DFT (PBE) gives the (010) ordered Hf0.5Ti0.5O2 surface in P2_1/m (7.3 Å film) (remark: doubtful: the cells may differ in a second way, such as a distortion that only some of them made, so their differences needn't come from the stated change) a surface energy of 0.48 J/m².